We ran r²SCAN on Mg substituted on the Co sublattice at the Si-terminated CoSi<sub>2</sub>(111) ‖ Ru(0001) coincidence interface (0.86 nm² of interface per solute atom, supercell with 7:13 surface cells, rotation angle 5.2°, in-plane strains in Ru of 2% and 2%) (remark: not checked against measurements; an idealized interface, with no sites tried inside the Ru) and found that its segregation energy from its most stable form, off the lattice sites beside an empty Co site, in bulk CoSi2 (negative if bound) (most stable site) is -2.49 eV.